Computed values

When cesium magnesium tin selenide (Cs2MgSnSe4) (space group I-42m) is calculated with WC, the mean atomic volume is 31.9 Å3/atom.

We ran PBEsol on GeSi2O6 (space group C222) (-0.8% biaxial strain in the (001) plane) and found that its E(ε) − E(0) is 0.732 meV per atom and its mean in-plane stress (negative in compression) is -0.870 GPa.

When SrIn2SnO6 (space group R-3) (-0.5% biaxial strain in the (0001) plane) is calculated with HSE06 (remark: doubtful), the hole effective mass mh* harmonically averaged over directions is 1.792 m0.

When Ir5Cu intermetallic (space group P4/mmm) is calculated with RPA@PBEsol (remark: doubtful: it includes the strain energy of another functional's geometry), the E_f is 0.06 eV per atom.